First-principles data

formula	space group	system	theory	remark	result	measured
LaTaO4	Cmc21	-	hybrid DFT (HSE06)	-	calculated minimum direct band gap 4.951 eV	-
Y3Sc2In2N7	I4/mmm	-	PET-OMat-S (machine-learned potential)	-	enthalpy of formation -1.2 eV atom⁻¹	-
Mo4NiGaC2	P-6m2	-	SevenNet-0 (machine-learned potential)	-	atomic volume 13 Å^3/atom	-
WVS2Se2	P3m1	-	r2SCAN+rVV10	-	calculated VBM–CBM gap 0.0 eV	-
Hf3P4	C2/m	-	PET-MAD-S 1.6 (machine-learned potential)	-	atomic volume 20 Å^3/atom	-
Hf2RuPt3Si4	P-4m2	under 15 GPa	DFT (LDA)	-	calculated VBM–CBM gap 0.0 eV	-
Zn2BeCd3Se6	P3m1	-	DFT-PBEsol	-	calculated VBM–CBM gap 0.7 eV	-
NiAl4	I4/m	+2.4% biaxial strain in the (001) plane	OFR2	-	DOS near E_F (about ±0.2 eV) 0.423 states/eV per atom	-
BiAlO3	R3m	-	SevenNet-0+D3(BJ) (machine-learned potential)	-	atomic volume 11 Å^3/atom	-
LiBa2O6I	Fm-3m	-	DFT (r2SCAN)	-	calculated minimum direct band gap 2.458 eV	-
Ti5Ge3O	P63/mcm	-	DFT (r2SCAN)	-	DOS near E_F (about ±0.4 eV) 0.532 states/eV per atom	-
Bi2SO5	P1	-	DFT-PBEsol	-	electron band mass 0.69 m_0	-
MnRu3Al2	P4/mmm	-	DFT (r2SCAN)	not the ground state	magnetic moment per atom 0.4 Bohr magnetons per atom	-
InN	P42/mnm	-1% biaxial strain in the (001) plane	DFT (r2SCAN)	-	E_strain 1.943 meV atom⁻¹; ⟨σ_∥⟩ (tension positive) -1.718 GPa	-
BaSrCl4	P4/mmm	+1.6% biaxial strain in the (110) plane	DFT (r2SCAN)	-	calculated minimum direct band gap 5.577 eV	-
Ti3Rh2Cu2Al	Pmm2	+1.6% equibiaxial strain in (001)	DFT (r2SCAN)	-	atomic volume 15 Å^3/atom	-
TiVRh	P2/c	-1.5% equibiaxial strain in (001)	hybrid DFT (HSE06)	-	DOS near E_F (about ±0.4 eV) 0.607 states/eV per atom; E_strain 6.087 meV atom⁻¹; ⟨σ_∥⟩ (tension positive) -4.461 GPa	-
CdAs2	I4122	+1% biaxial strain in the (110) plane	sX-LDA	-	calculated minimum direct band gap 1.108 eV; median photon energy hν for optical transitions 3.260 eV	-
chalcopyrite CuGaS2	-	-	PET-OMat-S (machine-learned potential)	-	single-crystal elastic constant C44 48.81 GPa; polycrystalline Poisson's ratio ν (Hill average) 0.298; longitudinal wave velocity of the polycrystalline aggregate 5.344 km s⁻¹; shear sound speed (polycrystalline) 2.868 km s⁻¹; Debye characteristic temperature from elastic data 356.6 K	Debye temperature = 356 K (single crystal)
Y3PbC	Pm-3m	-	TM	-	DOS near E_F (about ±0.2 eV) 0.467 states/eV per atom	-
Sb2O3	Pccn	-2.25% [001] uniaxial strain	DFT-PBEsol	-	frequency of the lowest Γ-point optical mode (negative values denote imaginary frequencies) 32.55 cm-1; mean electronic dielectric constant ε_∞ 5.771; long-wavelength index of refraction (isotropic average) 2.402	unstrained Sb2O3 (orthorhombic, Pccn): refractive index = 2.35 (at 589 nm)
α-Zn2V2O7	C2/c	-	hybrid DFT (HSE06)	-	calculated minimum direct band gap 4.149 eV; hole conductivity effective mass (directional harmonic mean) 2.028 m_0	-
W7Co6	R-3m	-2.4% biaxial strain in the (10-10) plane	DFT (r2SCAN)	-	DOS near E_F (about ±0.4 eV) 0.771 states/eV per atom; E_strain 25.20 meV atom⁻¹; ⟨σ_∥⟩ (tension positive) -14.53 GPa	-
Sc3Ag2Hg	P4/mmm	-	hybrid DFT (HSE06)	-	frequency of the lowest Γ-point optical mode (negative values denote imaginary frequencies) 64.29 cm-1	-